Computed values

At the WC level, TaTiRu4Rh2 (space group P4/mmm) shows an average DOS within approximately ±0.2 eV of the Fermi level of 1.069 states/eV per atom. At the DFT (r2SCAN) level, FeV2 (space group P-3m1, trigonal) shows an average DOS within approximately ±0.2 eV of the Fermi level of 0.449 states/eV per atom. According to DFT (r2SCAN), PbSn2Si (space group P-6m2, hexagonal) has an average DOS within approximately ±0.2 eV of the Fermi level of 0.172 states/eV per atom. According to optB88-vdW, Sn5GeSi3C (space group Cm, monoclinic) (at 1 GPa) has an average DOS within approximately ±0.2 eV of the Fermi level of 0.052 states/eV per atom. According to vdW-DF-cx, AlZnCu2 (space group Fm-3m, cubic) (using the Ir2ZnAl cell parameters) has an average DOS within approximately ±0.2 eV of the Fermi level of 0.179 states/eV per atom and an average electron speed at the Fermi level of 14.06 10⁵ m/s. At the optPBE-vdW level, CuAuZr4 (space group Cmmm, orthorhombic) shows an average DOS within approximately ±0.2 eV of the Fermi level of 0.649 states/eV per atom. At the vdW-DF3-opt1 level, Zn2RhY3 (space group P4/mmm, tetragonal) shows an average DOS within approximately ±0.2 eV of the Fermi level of 0.733 states/eV per atom. According to TM, AgNi3N (space group Pm-3m, cubic) has an average DOS within approximately ±0.2 eV of the Fermi level of 0.910 states/eV per atom, a spin polarization near E_F of -23.98 % and a maximum atom-resolved spin moment of 0.240 μB. At the HSE03 level, Ti2HfN (space group Cmmm, orthorhombic) shows an average DOS within approximately ±0.2 eV of the Fermi level of 0.320 states/eV per atom and an average electron speed at the Fermi level of 4.509 10⁵ m/s. According to HSE12s, RhSrAs (space group P6_3/mmc, hexagonal) has an average DOS within approximately ±0.2 eV of the Fermi level of 0.806 states/eV per atom. According to hybrid DFT (HSE06), Co5Pt (space group Cmmm) has an average DOS within approximately ±0.2 eV of the Fermi level of 0.279 states/eV per atom, a spin polarization near E_F of -34.88 % and a maximum atom-resolved spin moment of 2.200 μB. According to optB88-vdW, TiFeO3 (space group Amm2) has an average DOS within approximately ±0.2 eV of the Fermi level of 0.340 states/eV per atom, a spin polarization near E_F of -88.26 % and a maximum atom-resolved spin moment of 3.503 μB. Experiment gives TiFeO3 (ilmenite, R-3) an ordered moment of 4 μB (for Fe). At the r²SCAN+rVV10 level, AuLiBa2As2 (space group P-6m2, hexagonal) ((10-10) in-plane biaxial strain of +1%) shows an average DOS within approximately ±0.2 eV of the Fermi level of 0.022 states/eV per atom, a strain energy of 1.659 meV per atom and a half-trace of the in-plane stress tensor (compression negative) of 0.966 GPa. According to DFT (LDA), InZn2LaGe (space group Imm2, orthorhombic) has an average DOS within approximately ±0.2 eV of the Fermi level of 0.365 states/eV per atom. At the HSE03 level, Ti2BaN3 (space group Immm, orthorhombic) shows an average DOS within approximately ±0.2 eV of the Fermi level of 0.312 states/eV per atom. According to DFT (LDA), Heusler AlRu2Nb (+1.5% strain along [111], no Poisson relaxation) has an average DOS within approximately ±0.2 eV of the Fermi level of 0.078 states/eV per atom. According to DFT (LDA), Pd3In (space group Pm-3m) (-0.75% biaxial strain in the (111) plane) has an average DOS within approximately ±0.2 eV of the Fermi level of 0.800 states/eV per atom, an average electron speed at the Fermi level of 3.629 10⁵ m/s, a strain energy of 1.699 meV per atom and a half-trace of the in-plane stress tensor (compression negative) of -2.447 GPa. According to hybrid DFT (HSE06), Nb3MoRu2 (space group Cmmm) has an average DOS within approximately ±0.2 eV of the Fermi level of 0.404 states/eV per atom. At the hybrid DFT (HSE06) level, ZnRuLa (space group P-6m2, hexagonal) shows an average DOS within approximately ±0.2 eV of the Fermi level of 0.377 states/eV per atom. According to hybrid DFT (HSE06), PtB (platinum monoboride) (space group P-3m1, trigonal) has an average DOS within approximately ±0.2 eV of the Fermi level of 0.057 states/eV per atom. According to hybrid DFT (HSE06), Nd3SiN (space group Pm-3m, cubic) (remark: doubtful: the cell isn't fully relaxed) has an average DOS within approximately ±0.2 eV of the Fermi level of 0.549 states/eV per atom, a spin polarization near E_F of 28.23 % and a maximum atom-resolved spin moment of 3.076 μB. According to DFT (LDA), Zr4SnC2As (space group P-6m2) (remark: doubtful: the average over energy may be far from the value at the Fermi level itself, and can even change the other way) has an average DOS within approximately ±0.2 eV of the Fermi level of 0.288 states/eV per atom. At the TM level, Ti5Fe (space group P4/mmm) shows an average DOS within approximately ±0.2 eV of the Fermi level of 1.185 states/eV per atom. At the rev-vdW-DF2 level, Al3WTi2 (space group Cmmm, orthorhombic) shows an average DOS within approximately ±0.2 eV of the Fermi level of 0.677 states/eV per atom.